Computed values

Compound	System	Theory	Remark	Ground-state-site segregation energy from an interstitial site in bulk CuAl2 (negative if energetically favourable) [eV]
interstitial N at the metastable form of the Σ5 (310)[001] symmetric tilt grain boundary in θ-CuAl2	area per solute atom of 0.91 nm²	r²SCAN	not checked against measurements; a lower structure may exist	-0.52